[ωB97M-V//ωB97X-D3(BJ)] the gas-phase dissociative electron attachment e⁻ + GaMe3(CO) → GaMe2(CO)⁻ + CH3 (remark: not checked against measurements): thermodynamic threshold (T = 0 K) = 2.29 eV
[PBEsol ΔSCF on r2SCAN geometries] β-silicon nitride in P63/m, no. 176, Ge substitutional on N, charge -1, on the N site with 3 Si at 1.73 to 1.74 Å, atom: Ge with 3 Si at 2.16 to 2.21 Å, part of the defect (remark: such values missed their lab check): Ge 2p core-level binding energy shift relative to substitutional Ge on the Si site in charge state 0 = -4.08 eV
[B2GP-PLYP-D3(BJ)//ωB97X-D3(BJ)] gas-phase ion-pair formation e⁻ + SiH2(SMe) → SiH2⁺ + SMe⁻ + e⁻ (remark: not checked against measurements): thermodynamic threshold (T = 0 K) = 9.94 eV
[PBE0-D3(BJ)/SMD//B3LYP-D4] Si-O bond breaking by HF(aq) together with H3O⁺(aq) in a cluster model of HSQ (SiH(OSiH3)2-OSiH3), 3 additional explicit water molecules, 1 M preassociated etchant, associative pathway (remark: this method missed its lab check): maximum Gibbs energy rise from the reactants or any minimum to a later transition state at 25 °C = 80.3 kJ/mol, log10 of the Eyring rate constant per bond (s⁻¹) at 25 °C and 1 M preassociated etchant = -1.3
[r²SCAN] amorphous InGaZnO_x (In/Ga/Zn molar ratio 1/1/2), Ga atom (bonded to 4 O; 3.83 Å from the defect) at an O vacancy (charge 0; the missing O was bonded to 1 Ga and 3 Zn; nearest metals Ga at 1.4 Å, Zn at 1.7 Å, Zn at 2.0 Å, Zn at 2.2 Å and In at 2.9 Å) (remark: such values missed their lab check; a learned potential made the glass): NQCC C_Q for Ga-71 = -13.8 MHz, EFG asymmetry parameter η = 0.67
[r2SCAN-D4//ωB97X-D3(BJ)] gas-phase dissociation ZnEt2(NMe3) → ZnEt(NMe3) + C2H5 (remark: not checked against measurements): bond dissociation energy at 0 K = 2.63 eV
[GGA-PBEsol] Si0.5Ge0.5(100), with OH on each dimer's Si and H on its Ge, on alternate sides of the row, band of the Ge-H stretch of GeH bonded to two Ge and Si (mixed with the Ge-H stretch of GeH bonded to Ge and two Si; one mode per cell), A_cell = 1.2 nm² (remark: not checked against measurements; one random arrangement of the alloy; rough, from few k-points): in-plane infrared intensity I_x + I_y per cell = 42 km/mol
[r2SCAN with HSE06 band edges] FeSi-type RuSi in P213, interstitial As (remark: a lower state may be missing; the guest may have taken a host atom's site; this method missed its lab check): most positive stable charge = 1 e